DFT results

formula	space group	case	method	result
S2 Si1	-	freestanding sheet, two stacked monolayers, same orientation, sulfur above deeper-lying sulfur	r²SCAN+D4	CBM depth below vacuum 4.96 eV
Al2 Bi1 P1	No. 166	-	WC	density of states within about 0.4 eV of the Fermi energy 0.391 states/eV per atom